Computed values

| formula | space group | functional | D_calc [g cm⁻³] | average nearest-neighbor distance [angstrom] | unit cell dimension a [angstrom] | lattice parameter c [angstrom] | mean radius of the first coordination shell around the lithium site [angstrom] |
|---|---|---|---|---|---|---|---|
| ordered LiCl₀.₇₅Br₀.₂₅ | P4/mmm, #123 | DFT (PBEsol) | 2.489 | 2.844 | 3.295 | 13.16 | 2.977 |